Computed values

Formula; System; Theory; Remark; Result
(Be, Ge)-codoped w-GaN with Be on 4.17% and Ge on 4.17% of cation sites; σ = 0, monodomain, single SQS configuration, Ga44Be2Ge2N48; DFT-r2SCAN; the same calculation in r2SCAN+rVV10 missed its lab check; "piezoelectric strain constant d33 2.3 pm/V; piezoelectric strain constant d31 -1.2 pm/V; piezoelectric strain constant d15 -2.6 pm/V; clamped-film piezoelectric coefficient d33,f along c 1.70 pm/V"
TiN(100) (clean surface); "C atom (in CH3; bonded to 3 H, and to Ti of the surface) of the adsorbed product of the step AlMe3 → AlMe2* + Me*, adsorbate coverage of 0.86 per nm²"; r2SCAN+rVV10; "the program warned about the relaxation's electronic state; the product may have lower forms"; "r(C-H) 1.10 angstrom; adsorbate–substrate bond distance d(C–Ti) 2.16 angstrom; Δz above the uppermost heavy atom of the adsorbate-free surface 2.3 angstrom"
RhCl3* dissociation to RhCl2* and Cl* on the Al/Rh-terminated RhAl(110) surface at a preadsorbed CH3CH(CH2)CH3 coverage of 3.0 nm⁻²; 1.01 nm² surface supercell; harmonic transition-state theory on optB88-vdW//rev-vdW-DF2; "the same calculation in rev-vdW-DF2 missed its lab check on clean surfaces' barriers; the layer rearranges into a higher form than its reference, and a lower one may exist; an adsorbed state may be short-lived; it may split as it lands; may be too fast, as any rise to the separated fragments isn't counted"; "log10(k_f/s⁻¹) at 200 °C 10.8; log10(k_f/s⁻¹) at 300 °C 11.2; log10(k_f/s⁻¹) at 400 °C 11.4"
amorphous ternary oxide containing indium and gallium in a mole ratio of 2 to 1; "O atom (bonded to 3 In; 2.44 Å from the defect) at an O vacancy (charge +2; the missing O was bonded to 2 In and 1 Ga; nearest metals Ga at 1.9 Å, In at 2.5 Å, In at 2.8 Å, In at 3.2 Å and In at 3.6 Å)"; DFT-r2SCAN; "not checked against measurements; a learned potential made the glass; includes a lasting rearrangement of the glass; without the cell's charged background, about 0.2 eV higher per unit of positive charge; with the core hole its sign may differ"; "initial-state oxygen 1s core-electron binding energy minus its mean value in the film without defects -0.11 eV; initial-state contribution to the O 1s binding energy shift, referenced to the same atom with no defect present 0.28 eV"